First-principles data

formula & symmetry & case & theory & formation energy of a neutral B vacancy including the random phase approximation correction [eV] \\
\hline
RuB & P-6m2 & neutral B vacancy & r2SCAN with the RPA's correction & 1.68 \\